Calculated properties

intermetallic Nd$_{4}$NiGa$_{18}$ (space group I4/mmm) by r²SCAN => elastic shear modulus 28 GPa, modulus of elasticity in tension 75 GPa
hafnium titanium oxide HfTi$_{2}$O$_{6}$ (space group Pbcn) by r2SCAN+rVV10 => elastic shear modulus 90 GPa, modulus of elasticity in tension 236 GPa
PbCu$_{2}$HgTeS$_{3}$ (space group Cm) by r²SCAN => elastic shear modulus 18 GPa, modulus of elasticity in tension 49 GPa
RbC$_{3}$O$_{3}$ (space group C2/m) by r²SCAN => elastic shear modulus 9 GPa, modulus of elasticity in tension 25 GPa
La3Ru2Ge4 (space group C2/m) by r2SCAN+rVV10 => elastic shear modulus 42 GPa, modulus of elasticity in tension 109 GPa
sodium iridium germanide Na$_{3}$Ir$_{4}$Ge$_{4}$ (space group I$\bar{4}$3m) by r²SCAN => elastic shear modulus 45 GPa, modulus of elasticity in tension 119 GPa
platinum germanide Pt$_{5}$Ge (space group C2/m) by r²SCAN => elastic shear modulus 53 GPa, modulus of elasticity in tension 149 GPa
CaPtIn5 (space group P4/mmm) by r²SCAN => elastic shear modulus 26 GPa, modulus of elasticity in tension 68 GPa